Simulation summary

the second transition state in the aqueous oxidation of the Ga-P bond of Ga(OH)2(H2O)-PH2 (a cluster model of GaP) by H2O2, 1 further explicit water, etchant at 1 mol/L, multistep oxidation; at this point: 3 H transfers / B3LYP-D4/C-PCM / internuclear distance of the scissile Ga–P bond to the leaving group 2.368 Å / imag. freq. (abs. value) 1148 cm⁻¹